Simulation summary

Task: estimate the DFT-r2SCAN result for the (10-10) surface of BaO (space group P63/mmc).
Answer: surface energy 0.6 J/m²

Q: What does DFT-r2SCAN give for the Ga2Ir5Sr2(10-17) surface (space group #166)?
A: The work function is 3.6 eV.

Task: estimate the DFT-r2SCAN result for Mn6ScSn7 (space group #8).
Answer: density 7.13 g/cm³, cohesive energy 3.36 eV/atom and states at Fermi level 0.616 per eV per atom

Q: What does rev-vdW-DF2 give for InO3Sb (space group #148)?
A: The formation energy is -1.5 eV per atom.

Task: estimate the DFT-r2SCAN result for the CSi3Sr2Th3(30-31) surface (space group #193).
Answer: surface energy 1.0 J/m²

Task: estimate the DFT-r2SCAN result for KGd(CO3)2 (space group Pmc21) (remark: the magnetic order is undecided).
Answer: magnetic moment 0.7 μB per atom

Task: estimate the DFT-HSE06 result for AgHfScSe4 (space group #74).
Answer: formation energy -1.4 eV per atom

Q: What does DFT-r2SCAN give for O12SnV4 (space group #2)?
A: The magnetic moment is 0.0 μB per atom.

Task: estimate the DFT-r2SCAN result for B6Hf4In2N2PbTi3 (space group #156).
Answer: volume 13 Å³ per atom

Task: estimate the DFT-r2SCAN result for LiCo2O4 (space group P2/m).
Answer: largest atomic moment 0.70 μB, magnetisation 0.00 T, size of the spin polarisation at Fermi level 0.00 % and lead of parallel spins over the best other order -13.5 meV per magnetic atom

Task: estimate the r2SCAN+rVV10 result for O8PPb3V (space group #160).
Answer: formation energy -2.1 eV per atom

Task: estimate the DFT-r2SCAN result for CsSc4Se6 (space group Pmm2).
Answer: density 4.17 g/cm³, energy above competing phases 11 meV/atom, cohesive energy 4.83 eV/atom and states at Fermi level 0.33 per eV per atom

Task: estimate the DFT-r2SCAN result for the CN2Ta6(11-21) surface (space group #162).
Answer: work function 4.3 eV

Task: estimate the DFT-r2SCAN result for Ta3NbGa2C (space group Fd-3m).
Answer: volume 15 Å³ per atom

Task: estimate the DFT-r2SCAN result for magnesium metasilicate (MgSiO3) (space group #60).
Answer: magnetic moment 0.0 μB per atom

Q: What does DFT-r2SCAN give for the BeTe2Zn(11-20) surface (space group #160)?
A: The surface energy is 0.3 J/m².